First-principles data

Q: What does PET-OMAD-S (machine-learned potential) give for Al2 As1 In1 Sb2 (#156)?
A: The volume is 29 Å³/atom.